r2SCAN gives C on Al's site next to C on O's site in α-Al2O3 (R-3c) (charge -1) (remark: such values missed their lab check, which had only other elements) an initial-state Al 2p core-level binding energy shift relative to the pristine crystal for an atom 2.3 Å from the defect center of -0.95 eV, an initial-state Al 2p core-level binding energy shift relative to the pristine crystal for an atom 2.4 Å from the defect center of -0.87 eV, an initial-state Al 2p core-level binding energy shift relative to the pristine crystal for an atom 2.5 Å from the defect center of -0.56 eV and an initial-state Al 2p core-level binding energy shift relative to the pristine crystal for an atom 3.4 Å from the defect center of -1.17 eV.
r2SCAN gives a Ge dopant on an Al site in aluminum nitride (charge state -1) (remark: such values missed their lab check, which had only other elements) an average initial-state Al 2p core-level shift (CLS, binding-energy scale) from pristine bulk for 3 atoms in the shell 3.1 Å from the defect center, lower in value of the shell's 2 environments of -0.67 eV, a mean Al 2p BE shift vs. defect-free bulk in the initial-state approximation (6 atoms 3.1 Å from the defect centre, higher-valued of 2 groups at this distance) of -0.31 eV, an Al 2p binding-energy shift from the defect-free crystal in the initial-state approximation (average of 2 atoms 3.2 Å from the defect center) of -0.49 eV and an initial-state Al 2p core-level binding energy shift relative to the pristine crystal for an atom 4.7 Å from the defect center of -0.63 eV.